Si(100)-(2×1), with one H on each dimer atom, band of the symmetric C-H stretch of CH2 bonded to C and Si (mixed with the C-H stretch of CH2 bonded to two C; one mode per cell) at the reacting site after the step Si-H* + Si(nPr)(OMe)3 → Si-Si(nPr)(OMe)2* + MeOH, 1.2 nm² cell
functional: r2SCAN+rVV10
remark: not checked against measurements; this method's intensities are noisy on Si and Ge, and weak ones by twofold or more; the product may have lower forms
surface-normal component of the infrared intensity per cell: 18 km/mol

amorphous In-Ga-Zn oxide (In:Ga:Zn = 2:1:1), Zn atom (bonded to 4 O; 3.70 Å from the defect) at interstitial H (charge -1; as H on metal; nearest metals Ga at 1.6 Å, In at 2.1 Å, Ga at 2.9 Å, Ga at 3.3 Å and Ga at 3.7 Å)
functional: r²SCAN
remark: not checked against measurements; a learned potential made the glass; usually not the lowest form at this charge; includes a lasting rearrangement of the glass; without the cell's charged background, about 0.2 eV higher per unit of positive charge; with the core hole its sign may differ
initial-state contribution to the Zn 1s binding energy shift from the average over Zn atoms in the defect-free film: -0.25 eV
initial-state contribution to the Zn 1s binding energy shift, referenced to the same atom with no defect present: -0.08 eV

wurtzite AlN co-doped with Mg (8.33% of cation sites) and V (4.17% of cation sites), unstressed, disorder represented by a single Al<sub>42</sub>Mg<sub>4</sub>V<sub>2</sub>N<sub>48</sub> quasirandom cell
functional: r²SCAN
remark: the same calculation in r2SCAN+rVV10 missed its lab check
ε<sub>∞</sub>,⊥: 4.50
optical dielectric constant along the c-axis: 4.73

Si<sub>2</sub>W (#139), Sn interstitial defect
functional: PBEsol on r2SCAN geometries
remark: not checked against measurements; may not be converged with the cell's size; a lower, disordered structure isn't counted; it pushes an atom of Si off its site
dissolution energy of Sn, referenced to bulk Sn: 8.52 eV

the gas-phase dissociation Si(OMe)3(OPh) → Si(OMe)3 + OPh
functional: ωB97M-V//ωB97X-D3(BJ)
remark: not checked against measurements
bond dissociation energy D_0: 4.64 eV

elementary step CH<sub>3</sub>CH* → CH<sub>3</sub>* + CH* on IrAl(110) with mixed Al/Ir termination
functional: RPBE//rev-vdW-DF2
reaction barrier measured from the adsorbed reactant: 1.32 eV

C (#227), Al interstitial defect, q = -1, no scattering by free electrons or holes
functional: HSE06 (partly with r2SCAN force constants) + T-matrix and Boltzmann transport
remark: the same calculation in r2SCAN missed its lab check on dopants that give free carriers; from a small supercell, whose images affect the defect strongly
lattice thermal conductivity at 300 K for a defect concentration of 1 × 10¹⁷ cm⁻³: 2590 W/m-K
lattice thermal conductivity (LTC) with 1 × 10^18 defects/cm^3 at T = 300 K: 2350 W/m-K
lattice thermal conductivity at 300 K for a defect concentration of 1 × 10¹⁹ cm⁻³: 1450 W/m-K
lattice contribution to the thermal conductivity at 300 K with 1 × 10²⁰ defects per cm³: 569 W/m-K

amorphous ternary oxide containing indium and gallium in a mole ratio of 3 to 1, Ga atom (bonded to 5 O at 1.86 to 1.99 Å), quenched, defect-free, sample ID 4
functional: HSE06 on r2SCAN geometries
remark: such values missed their lab check; a learned potential made the glass
gallium-71 quadrupolar coupling C_Q: 16.6 MHz